ordered Sc0.5Al0.5N (P2/m) by DFT (r2SCAN) -> CBM effective mass 0.36 m₀
C1 Ga2 S1 (P3m1) by rSCAN -> CBM effective mass 0.39 m₀
Ba1 Hf2 O6 Pb1 (P4/mmm), -2.4% biaxial strain in the (001) plane by DFT (PBEsol) -> CBM effective mass 0.61 m₀
Hf2 O6 Pb1 Sr1 (P4/mmm), on the lattice of SrPbTi2O6 by DFT (LDA) (remark: doubtful) -> CBM effective mass 0.87 m₀
Mg6 S1 Se5 (Cm) by DFT (PBE) -> CBM effective mass 0.21 m₀
Cd3 S3 Se2 Zn2 (R3m) by mBJ -> CBM effective mass 0.22 m₀
Ba1 Hf2 O6 Sr1 (Amm2) by DFT (PBE) (remark: doubtful) -> CBM effective mass 0.49 m₀
Al2 Ca1 O6 Sn1 (R32), at 15 GPa by DFT (r2SCAN) -> CBM effective mass 0.38 m₀
S4 Sn1 Zr1 (P-3m1) by LDA (VWN) -> CBM effective mass 0.47 m₀
Br1 Cl1 Na2 O6 (Cm) by DFT (PBE) -> CBM effective mass 0.92 m₀
GaAlB2P4 (Pmm2) by PBE+rVV10L -> CBM effective mass 0.72 m₀
ordered Mg0.5Zn0.5O (R-3m) by PBE+rVV10L -> CBM effective mass 0.28 m₀